First-principles data

Formula & Space group & Functional & Remark & Energy of mixing from Sr2ZnAsBi and Sr2ZnSbBi in the Cmc21 structure [meV/atom] \\
\hline
Sr4Zn2SbAsBi2 & Cm & HSE06 & doubtful: it includes the strain energy of another functional's geometry & 8.195 \\